First-principles data

* a free-standing (001) film of 7 cation layers cut from rutile (P42/mnm) GeO2, bare: r²SCAN+rVV10 (remark: not checked against measurements) layer-resolved ECoN averaged over both slab faces, cation layer 1 from the surface 4.0, layer-resolved ECoN averaged over both slab faces, cation layer 2 from the surface 5.8, layer-resolved ECoN averaged over both slab faces, cation layer 3 from the surface 6.0, layer-resolved ECoN averaged over both slab faces, cation layer 4 from the surface 6.0
* O2 adsorbed on GaN(0001), with NH2 on three in four of the top Ga atoms and NH3 on the rest, coverage 0.95 per nm², intact: rev-vdW-DF2//r²SCAN+rVV10 (remark: not checked against measurements; the slab has an unscreened polarization field) adsorption energy, negative when adsorption is favourable -0.09 eV
* SiMe3(OMe) adsorbed on bare Si(100), with buckled dimers (p(2×2)), intact molecule, surface coverage 0.85 nm^-2: r²SCAN+rVV10 (remark: at best metastable, as a reacted form is lower in r2SCAN+rVV10) d_min(O_ads-Si_surf) 1.86 Å, largest change in Si–O bond distance upon adsorption 0.111 Å, largest change in C–O bond distance upon adsorption 0.057 Å, largest change in Si–C bond distance upon adsorption -0.020 Å
* the reaction CHC(CH)O* → CHCO* + CH* on Ru(10-15): harmonic transition-state theory on rev-vdW-DF2 (remark: this method missed its lab check on barriers) log10 of the forward rate coefficient in s⁻¹ at 200 °C 4.2, log10 of the forward rate coefficient in s⁻¹ at 300 °C 5.8, log10 of the forward rate coefficient in s⁻¹ at 400 °C 7.0, 300 °C reverse rate constant per site at unit coverages, log10(k/s⁻¹) -0.4
* the gas-phase protolysis AlH(CH3)2 + N2H4 → Al(NH2NH)(CH3)2 + H2: transition-state theory with Eckart tunneling on PW6B95-D3(BJ)//ωB97X-D3(BJ) (remark: the same calculation in ωB97M-V missed its lab check on rates) base-10 logarithm of the limiting high-pressure rate constant k∞ in cm³ molecule⁻¹ s⁻¹ at 100 °C -14.7, base-10 logarithm of the limiting high-pressure rate constant k∞ in cm³ molecule⁻¹ s⁻¹ at 200 °C -14.6, base-10 logarithm of the limiting high-pressure rate constant k∞ in cm³ molecule⁻¹ s⁻¹ at 300 °C -14.4, base-10 logarithm of the limiting high-pressure rate constant k∞ in cm³ molecule⁻¹ s⁻¹ at 400 °C -14.3
* CHCHCCH* dissociation into CHCHC* and CH* on the Al-terminated θ-CuAl2(001) surface: harmonic transition-state theory on optB88-vdW//rev-vdW-DF2 (remark: the same calculation in rev-vdW-DF2 missed its lab check on barriers) log10 of the forward rate coefficient in s⁻¹ at 200 °C 0.4, log10 of the forward rate coefficient in s⁻¹ at 300 °C 2.5, log10 of the forward rate coefficient in s⁻¹ at 400 °C 4.0, 300 °C reverse rate constant per site at unit coverages, log10(k/s⁻¹) -2.1
* Al substituting for Ti at the coincidence interface of C54 TiSi2(001) with Si-terminated 3C-SiC(111), 0.59 nm² per solute atom, 3:7 coincidence of surface unit cells, 10.7° in-plane rotation, strain in SiC of 1.6% and 1%, a-axis shortest and c-axis longest: DFT-PBEsol (remark: not checked against measurements; an idealized interface, with no sites tried inside the SiC) segregation energy at the most stable site, relative to a substitutional site in bulk TiSi2 (negative = favorable segregation) -1.09 eV
* zinc-blende GaAs (F-43m), Cl on As's site, charge +1, spin 1/2, about C3v symmetry, nucleus: As with 4 Ga at 2.45 to 2.46 Å, 8.39 Å from the atom with the most spin, mean of 6 alike: r²SCAN on HSE06 geometries (remark: this charge is never the stable one) ⁷⁵As nuclear quadrupole coupling constant 7.62 MHz, ∫(ρ↑ − ρ↓) dV over the atom's Voronoi cell 0.001 electrons